Computed values

crystal & case & theory & remark & result \\
\hline
bare (0001) surface of α-quartz SiO$_{2}$, capped by siloxane (Si–O–Si) bridges & etch step (*O)3SiF + H2O(g) → (*O)2SiF(OH) + *OH (H2O breaking the Si-O back bond; once the site has reacted with 1 HF), 1.44 nm² surface cell & r2SCAN+rVV10 & one edge is a state of the slab's back & slab valence band maximum (VBM) including surface states, relative to vacuum, before reaction -8.63 eV; pre-reaction lowest unoccupied energy level of the slab with respect to vacuum -2.39 eV \\
Si(111) with a monolayer of H (one on each outermost Si atom) & etch step (*Si)3SiH + NF2(g) → (*Si)3Si• + NHF2(g) (NF2• taking H), 1.15 nm² surface cell & r2SCAN+rVV10 & its k-points omit Γ, so the gap may be too wide & slab valence band maximum (VBM) including surface states, relative to vacuum, before reaction -5.05 eV; pre-reaction lowest unoccupied energy level of the slab with respect to vacuum -3.62 eV; highest occupied energy level of the slab relative to vacuum after the reaction step and removal of any gaseous product -5.06 eV \\
amorphous Si$_{2}$N$_{2}$O surface with 1.7 NH$_{2}$/nm², 3.4 OH/nm² and 3.4 NH/nm² & etch step (*NH)2(*O)Si(OH) + HF(g) + HF(g) → (*NH)2SiF(OH) + *OH + HF(g) (HF breaking the Si-O back bond, with a second HF as the proton's relay), 1.18 nm² slab cell, reaction at the Si with starting bonds of 1.62 and 1.66 Å to O and 1.70 and 1.73 Å to N, of which the 1.66 Å one is cleaved & r2SCAN+rVV10 & its edge-sharing tetrahedra may be unusually reactive; one patch of a glass that a learned potential made; one site of one small amorphous model; the surface is metastable, as it has a lower form & highest occupied energy level of the slab relative to vacuum after the reaction step and removal of any gaseous product -6.08 eV; lowest unoccupied energy level of the slab relative to vacuum after the reaction step and removal of any gaseous product -1.61 eV; change in outward dipole moment per cell after the reaction step and removal of any gaseous product, relative to the surface before the step -0.33 e Å \\
β-phase Si$_{3}$N$_{4}$(0001) at coverages of 6.0 NH$_{2}$ nm⁻² and 6.0 NH nm⁻² & reaction B-N-H* + AlCl3 → B-N-AlCl2* + HCl (next cycle's ligand exchange; following N-H* + BCl3 → N-BCl2* + HCl and then N-BCl2* + NH3 → N-BCl(NH2)* + HCl and then N-BCl(NH2)* + NH3 → N-B(NH2)2* + HCl; the grafted B is bonded to one NH of the surface), 1.50 nm² supercell & r2SCAN+rVV10 & - & highest occupied orbital energy E$_{HOMO}$ of the unreacted slab (vacuum level at zero) -4.30 eV; lowest unoccupied energy level of the starting slab with respect to vacuum -0.56 eV; Δμ$_{z}$ per cell at the TS relative to the surface before reaction (z along the outward normal) -2.13 e Å \\
hydroxylated α-Al$_{2}$O$_{3}$(0001), with 15.3 bridging OH per nm² & reaction O-H* + O-AlH2(NEtMe2)* → (O)2AlH(NEtMe2)* + H2 (later ligand exchange; following O-H* + AlH3(NEtMe2) → O-AlH2(NEtMe2)* + H2; the grafted Al is bonded to one O and one OH of the surface), 1.37 nm² supercell & r2SCAN+rVV10 & the product probably has a lower form & slab HOMO energy vs. vacuum after reaction (any gas-phase product removed) -5.30 eV; slab LUMO energy relative to vacuum after the reaction step (any gaseous product removed) -0.48 eV; change in outward dipole moment per cell from the pre-reaction to the post-reaction surface (any gaseous product removed) 0.10 e Å \\
(OH + H)/Si$_{0.5}$Ge$_{0.5}$(100) (one Si–OH and one Ge–H per dimer, alternate sides of the row) & etch step (*Ge)2(*GeH)Si(OH) + HBr(g) → (*Ge)(*GeH)SiBr(OH) + *GeH (HBr breaking the Si-Ge back bond), at the Si atom initially bonded to one O (1.66 Å) and three Ge (2.39, 2.39, 2.46 Å), 2.39 Å bond cleaved, 1.22 nm² surface cell & r2SCAN+rVV10 & its k-points omit Γ, so the gap may be too wide; one random arrangement of the alloy & slab valence band maximum (VBM) including surface states, relative to vacuum, before reaction -4.73 eV; pre-reaction lowest unoccupied energy level of the slab with respect to vacuum -3.24 eV \\
pristine (11$\bar{2}$0) facet of AlN & neutral S atom on N's site, 1.07 nm² supercell & r2SCAN+rVV10 & its k-points omit Γ, so the gap may be too wide; the reference has a trapped carrier, so it depends on that one's depth & highest occupied level of the slab (with S in the fifth atomic layer, relative to vacuum) -3.26 eV; lowest unoccupied level of the slab (with S in the fifth atomic layer, relative to vacuum) -2.53 eV \\
hydroxylated m-HfO$_{2}$($\bar{1}$11) surface with 2.3 nm⁻² terminal and 2.3 nm⁻² bridging OH & reaction O-H* + SiH2Me2 → O-SiHMe2* + H2 (first ligand exchange), 1.31 nm² supercell & r2SCAN+rVV10 & - & highest occupied orbital energy E$_{HOMO}$ of the unreacted slab (vacuum level at zero) -7.02 eV; lowest unoccupied energy level of the starting slab with respect to vacuum -2.18 eV \\
(100) face of germanium in the 2×1 reconstruction, with each dimer passivated by one OH and one H and OH confined to one side of the row & etch step (*Ge)2(*GeH)Ge(OH) + H2O(g) → (*Ge)(*GeH)Ge(OH)2 + *GeH (H2O breaking the Ge-Ge back bond), at the Ge initially bonded to O at 1.80 Å and to Ge at 2.44, 2.45 and 2.52 Å, breaking its 2.45 Å bond, 1.28 nm² cell & r2SCAN+rVV10 & its k-points omit Γ, so the gap may be too wide & slab valence band maximum (VBM) including surface states, relative to vacuum, before reaction -5.08 eV; pre-reaction lowest unoccupied energy level of the slab with respect to vacuum -3.68 eV \\
bixbyite-structured Y$_{2}$O$_{3}$ (111) surface without adsorbates & etch step *YCl + HCl(g) → *YCl-Cl + H (on 1 O) (HCl splitting its H-Cl bond; once the site has reacted with 1 HCl), 1.94 nm² surface cell & r2SCAN+rVV10 & - & slab valence band maximum (VBM) including surface states, relative to vacuum, before reaction -5.76 eV; pre-reaction lowest unoccupied energy level of the slab with respect to vacuum -2.25 eV; change in the slab's outward dipole per simulation cell from the unreacted surface to the products before desorption -0.61 e Å \\
pristine (11$\bar{2}$0) facet of AlN & neutral Sn atom on Al's site, 1.07 nm² supercell & r2SCAN+rVV10 & its k-points omit Γ, so the gap may be too wide; the reference has a trapped carrier, so it depends on that one's depth & highest occupied level of the slab (with Sn in the fifth atomic layer, relative to vacuum) -3.24 eV; lowest unoccupied level of the slab (with Sn in the fifth atomic layer, relative to vacuum) -2.74 eV \\
(10$\bar{1}$0) face of AlN with all outermost Al singly NH$_{2}$-terminated and all outermost N singly H-terminated & reaction N-H* + AlH3(NEtMe2) → N-AlH2(NEtMe2)* + H2 (first ligand exchange), 0.93 nm² supercell & r2SCAN+rVV10 & - & highest occupied orbital energy E$_{HOMO}$ of the unreacted slab (vacuum level at zero) -5.28 eV; lowest unoccupied energy level of the starting slab with respect to vacuum -1.14 eV; Δμ$_{z}$ per cell at the TS relative to the surface before reaction (z along the outward normal) -0.01 e Å \\
F/H-terminated GaN(10$\bar{1}$0) (one F per surface Ga, one H per surface N) & etch step *Ga + *NH + HCl(g) + H2O(g) → *Ga-Cl + *NH-H + H2O(g) (HCl splitting its H-Cl bond over Ga and NH, with H2O as the proton's relay), 0.99 nm² surface cell & r2SCAN+rVV10 & - & slab valence band maximum (VBM) including surface states, relative to vacuum, before reaction -8.09 eV; pre-reaction lowest unoccupied energy level of the slab with respect to vacuum -5.20 eV; transition-state shift in the cell's outward dipole moment, referenced to the surface before the step 0.20 e Å \\
clean GaAs(110) surface & etch step CH2F2(g) → CH2F (on 1 As) + F (on 1 Ga) (CH2F2 breaking its C-F bond), 1.35 nm² surface cell & r2SCAN+rVV10 & its k-points omit Γ, so the gap may be too wide & slab valence band maximum (VBM) including surface states, relative to vacuum, before reaction -5.54 eV; pre-reaction lowest unoccupied energy level of the slab with respect to vacuum -3.86 eV \\
hydrogen-terminated 4H-SiC(11$\bar{2}$0) surface & neutral O atom on C's site, 1.07 nm² supercell & r2SCAN+rVV10 & includes a rearrangement of the surface; its k-points omit Γ, so the gap may be too wide & highest occupied level of the slab (with O in the fourth atomic layer, relative to vacuum) -4.07 eV; lowest unoccupied level of the slab (with O in the fourth atomic layer, relative to vacuum) -2.15 eV \\
fluorinated wz-ZnO(10$\bar{1}$0), 11.9 F/nm² & etch step *ZnF + *O + HF(g) + H2O(g) → *ZnF-F + *O-H + H2O(g), where F is shared with Zn and Zn (HF splitting its H-F bond over ZnF and O, with H2O as the proton's relay), one Zn whose initial neighbour distances are O 1.88, O 1.93, O 1.99, F 2.05 Å, in a 1.34 nm² cell & r2SCAN+rVV10 & the surface is metastable, as it has a lower form & slab valence band maximum (VBM) including surface states, relative to vacuum, before reaction -7.96 eV; pre-reaction lowest unoccupied energy level of the slab with respect to vacuum -6.21 eV; highest occupied energy level of the slab relative to vacuum after the reaction step and removal of any gaseous product -7.73 eV; lowest unoccupied energy level of the slab relative to vacuum after the reaction step and removal of any gaseous product -6.02 eV \\